First-principles data

compound, space group, system, functional, remark, result
GeSeO, P31, -, HSE06, doubtful: two programs disagree under PBEsol, mean distance from O to its 2 nearest neighbours 1.768 Å
PtPdF5, C2/c, -, PBEsol+DMFT, -, largest lasting moment of a d shell in the paramagnet 1.655 μB; largest instantaneous moment of a d shell 1.761 μB
Zr2Co2Al, P4/mbm, "neutral Co_Al center, cell size N_atoms = 30", r²SCAN, -, mean outward shift of the defect site's first shell of neighbours -0.020 Å; largest shift of a host atom 0.106 Å
Zr2Ni7, C2/m, "(001)-oriented surface, film 6.0 angstroms in thickness", LDA, -, work function 5.1 eV
Sr2ScTiO6, Fm-3m, -, PBEsol, -, formation energy -3.1 eV/atom
K4CdBi2, R-3m, -, PBEsol, -, shear modulus (Hill average) 5.26 GPa; Young's modulus (Hill average) 13.73 GPa; elastic constant C11 21.75 GPa; elastic constant C12 6.57 GPa; elastic constant C13 5.40 GPa
Cd4ZnO5, R3m, "(11-20)-oriented surface, film 5.2 angstroms in thickness", r²SCAN, -, surface energy 0.9 J/m2
IrCo4Ag3, P3m1, "(11-20)-oriented surface, film 5.3 angstroms in thickness", r²SCAN, -, work function 4.4 eV
Rh3Sn4, -, "(100) film, ≈12 Å thick, Rh → Cu substitution at the outermost Rh sites", HISS, -, work function 4.4 eV
NbAu4, -, "(0001) film, approx. thickness: 12 Å, orientation: {111} (parent cubic basis)", HSE06, -, density of states within about 0.2 eV of the Fermi level 0.372 states/eV per atom
La3ZrSb5, P63/mcm, "neutral V_Sb center (8-fold site), 36-atom supercell, elemental reference states", PBEsol, -, formation energy 1.7 eV
TaV5Si2, P-4m2, -, MS1, -, volume 14 Å³/atom
TiTaC2, P2/m, "W_Ti center (site 2 of 2), sublattice concentration 1/6", SOGGA, -, density of states within about 0.4 eV of the Fermi level 0.324 states/eV per atom
Ti4RhCo, P4/mmm, -, HSE06, doubtful: it includes the strain energy of another functional's geometry, formation energy -0.5 eV/atom
LaPtCu4, F-43m, "Ga substituting for Pt, 1 in 4", HSEsol, -, density of states within about 0.4 eV of the Fermi level 0.340 states/eV per atom
NbWS2Se2, Cm, "neutral Cu_i center, 24-atom supercell, elemental reference states", r2SCAN+D3(BJ), -, formation energy -0.4 eV
CuZn2GaTe4, I-42m, "As_Te center, sublattice concentration 1/20", r2SCAN+D4, -, computed widest gap near the Fermi level 1.175 eV; computed gap between filled and empty levels 0.000 eV
PtSSe, Cm, "sheet, 1L nanosheet", HSE06+BSE, -, binding energy of the lowest direct exciton 0.605 eV; energy of the lowest bright exciton 1.852 eV
Nb12CuPb3, Fm-3, -, HSE06, -, volume 18 Å³/atom
Mg2Hg2ZnS5, Cm, "As_S center (next to 2 Hg, 1 Mg and 1 Zn), sublattice concentration 1/15", PBEsol, -, substitution energy 2.2 eV
MgCd3STe3, P3m1, "(11-20)-oriented surface, film 11.1 angstroms in thickness", mBEEF, -, electron affinity 3.7 eV
Au3AgZn4, R-3m, "(11-20)-oriented surface, film 4.4 angstroms in thickness", WC, doubtful: it includes the strain energy of another functional's geometry, surface energy 1.3 J/m2
KAgC2, P4/mmm, "Cd_Ag center, sublattice concentration 1/8", r²SCAN, -, lattice constant a 4.236 Å; lattice constant c 5.292 Å; mean distance from the doped site to its 2 nearest neighbours 2.031 Å; change in volume per atom -0.840 %
ScZrRuIn, P4mm, "(110)-oriented surface, film 11.4 angstroms in thickness", HISS, -, work function 4.2 eV
Fe3Al, -, "(10-10) film, about 9 Å thick ({10-10} on the underlying hexagonal axes), with Ru for the outermost Fe", MS-B86bl, -, density of states within about 0.2 eV of the Fermi level 0.865 states/eV per atom; spin polarisation near the Fermi level -17.82 %; largest spin moment on one atom 2.305 μB
Ba5In2Sn, Fmmm, "neutral In_Sn center, 32-atom supercell, elemental reference states", PET-MAD-S 1.6 (machine-learned potential), -, formation energy 1.0 eV
YAu2, I4/mmm, "In substituting for Au, 1 in 18", HSE06, -, substitution energy 0.8 eV
MgScCo4B4, P4/mmm, "neutral V_Sc center, cell size N_atoms = 40", LDA, -, density of states within about 0.4 eV of the Fermi level 0.394 states/eV per atom
Ba2MgAu3Zn4, P-4m2, -, LDA, -, density of states within about 0.4 eV of the Fermi level 0.522 states/eV per atom
Ti3Al7, P-1, -, PBEsol+DMFT, -, largest lasting moment of a d shell in the paramagnet 0.134 μB; largest instantaneous moment of a d shell 1.653 μB
AcFBrI, R3m, -, LDA (VWN), doubtful, hole mass (harmonic mean over directions) 0.900 m_e
Li2CuO2, C2/m, "Se substituting for O, 1 in 12", optPBE-vdW, "doubtful: the moment doesn't fit the electron count, so bands are partly filled on this k-mesh", net spin moment of the cell 5.121 μB; largest spin moment on one atom 0.534 μB